1. product complex of the gas-phase protolysis Ru(Me-amd)2(CO)2 + HCl → Ru(Me-amd)Cl(CO)2 + HMe-amd, singlet; HMe-amd: N,N'-dimethylacetamidine, Me-amd: N,N'-dimethylacetamidinate: ωB97M-V//ωB97X-D3(BJ) (remark: not checked against measurements) H(298 K) − ΣH(free reactants, 298 K) -128.7 kJ/mol
2. initial complex of ZrHF3 with AlH3 on the gas-phase ligand-exchange pathway to ZrH2F2 + AlH2F, singlet spin state: r²SCAN-D4//ωB97X-D3(BJ) (remark: not checked against measurements) H(298 K) − ΣH(free reactants, 298 K) -151.4 kJ/mol
3. entrance-channel complex of the gas-phase IrCl3 + CH3OH → IrH(CH3O)Cl3 oxidative addition, in the S = 1 spin state: r²SCAN-D4//ωB97X-D3(BJ) (remark: not checked against measurements; strong spin-orbit coupling is left out) H(298 K) − ΣH(free reactants, 298 K) -116.8 kJ/mol
4. reactant complex (RC) for the abstraction Al(C2H5)3(g) + Br(g) → Al(C2H4)(C2H5)2(g) + HBr(g), S = 1/2: PBE0-D3(BJ)//ωB97X-D3(BJ) (remark: not checked against measurements) H(298 K) − ΣH(free reactants, 298 K) -185.3 kJ/mol